First-principles data

Crystal  Symmetry  Case  Method  Remark  Result
TaRuCN  P3m1  -  SevenNet-0 (machine-learned potential)  doubtful: it relaxed to a cell whose proportions differ from the given one's by over 8%  lowest zone-centre optic mode frequency (negative when imaginary) -39.10 cm^-1
cubic ordered Ge0.125Si0.875  P-43m  [111] axis strained uniaxially by +2%  GW (G0W0@PBE)  -  calculated smallest direct gap 0.791 eV
Ca2TiSnO6  P4/mmm  -  r²SCAN  doubtful  harmonic average of the effective mass of holes over crystal directions 1.164 m0
trigonal HfSSe  P3m1  -  r²SCAN  doubtful: it includes the strain energy of another functional's geometry  formation energy -1.7 eV/atom